First-principles data

Formula & Case & Theory & Remark & Energy of solution of rock-salt SrO with formation of monoclinic ZrO₂ [eV per Sr] & Change in E_vac(dopant side) − E_vac(far side) due to doping [eV] \\
\hline
polar o-phase (Pca21) ZrO₂ (100) film with 6 layers of metal ions and vacuum on both sides & polar axis [001], bare (1×2) slab, 1 Sr on Zr sites and 1 oxygen vacancy per 51 Å², dopants in the topmost cation layer & PBEsol on r2SCAN+rVV10 geometries & not checked against measurements & -0.750 & -1.17 \\